LiO12P4Rh (space group C2/c) / r²SCAN / cell volume per atom 11.6 Å³/atom
Ag2FeSe4Sn (space group Pmn2_1), 119Sn Mössbauer spectrum / r2SCAN+rVV10 / isomer shift (IS) at the Sn site relative to CaSnO3 or SnO2 1.89 mm/s / tin quadrupole splitting Δ -0.16 mm/s / Vzz at the Sn nucleus 1.81 ×10²¹ V/m² / tin electric field gradient (EFG) asymmetry parameter 0.45
Cr4Sc2Si5 (space group Ibam) / r²SCAN / mean Bader atomic volume of scandium 10.0 Å3 / mean Bader atomic volume of chromium 11.5 Å3 / mean Bader atomic volume of silicon 17.0 Å3
hexagonal Ge3Nb5 / r²SCAN / reflectivity at 450 nm 50 % / reflectivity at 550 nm 51 % / reflectivity at 633 nm 57 % / reflectivity at 650 nm 57 %
TcAl4 (space group Cm) / r²SCAN / electronic density of states at the Fermi level N(EF) 0.36 per eV per atom
Rb2Na2CmO4 (space group C2/m) / r²SCAN / Na quadrupolar coupling constant CQ (absolute value) 4.43 MHz / highest-frequency Na NQR line 2.55 MHz
PaRb2S6U (space group Fm-3m) / r2SCAN+rVV10 / bulk modulus B 68 GPa
BCMg2Ni6 (space group Fm-3m) / r²SCAN / Drude plasma energy ħΩ_p 3.36 eV / Fermi velocity vF (rms) 2.27 ×10⁵ m/s / electrical resistivity times electron MFP 13.3 ×10⁻¹⁶ Ω m² / current spin polarization 25 %